Computed values

Compound, Space group, System, Theory, Remark, Isotropic ⁷⁵As hyperfine coupling a [MHz], Axial ⁷⁵As hyperfine coupling b (A∥ = a + 2b) [MHz]
zincblende GaAs, F-43m, "Ga-site vacancy, charge -1, spin 1, about C3v symmetry, nucleus: As with 4 Ga at 2.45 to 2.48 Å, 4.13 Å from the atom with the most spin, mean of 6 alike", PBEsol on HSE06 geometries, probably depends on the cell's size; the isotropic part lacks core polarization; in a test radical the isotropic part was over 25% off the all-electron value, 7.16, 7.78